* pyrochlore Ir$_2$La$_2$O$_7$: r2SCAN, harmonic r2SCAN wavenumber of the lowest Γ-point optical phonon (negative when imaginary) 44 cm⁻¹, highest zone-centre mode frequency from r²SCAN, neglecting LO–TO splitting 583 cm⁻¹, lowest r2SCAN phonon frequency at zone-boundary points q = G/2 (negative if imaginary) 39 cm⁻¹, r2SCAN most negative phonon frequency (0 if no imaginary modes) 0 cm⁻¹, highest r2SCAN phonon frequency 597 cm⁻¹, first moment of the normalized r2SCAN phonon density of states 327 cm⁻¹
* LiPd$_3$RhZn$_3$ (space group R$\bar{3}$m), (10$\bar{1}$1) surface: DFT-r2SCAN ΔE$_{ads}$ of undissociated CH$_4$ at the r²SCAN level -0.15 eV
* AsSSeSiZr$_2$ (space group P$\bar{4}$m2): DFT-r2SCAN cell volume per atom 18.4 Å^3/atom
* Heusler GaNi$_2$Ta, (110) surface: RPBE energy of hydrogen adsorption with the revised Perdew–Burke–Ernzerhof (RPBE) functional -0.66 eV, OH adsorption energy (RPBE) -1.60 eV, RPBE adsorption energy difference ΔE_H − ΔE_OH 0.93 eV
* Ba$_2$GeO$_6$Pd (space group Fm$\bar{3}$m), (211) surface: r2SCAN+rVV10 E$_{surf}$ 1.10 J m⁻²
* Ca3Ga (space group Pnma): DFT-r2SCAN (remark: the magnetic order is undecided) magnetic moment 0.24 μ_B/atom
* LiO$_6$SbY$_2$ (space group P2$_1$/c), (101) surface: DFT-r2SCAN E$_{surf}$ 1.28 J m⁻²
* As$_8$Ba$_{12}$Mg$_2$Te$_4$Zr (space group P2): r2SCAN+rVV10 mass density 4.93 g cm⁻³, E$_{hull}$ (compound itself excluded from the hull) 38 meV/atom, atomization energy per atom 4.14 eV/atom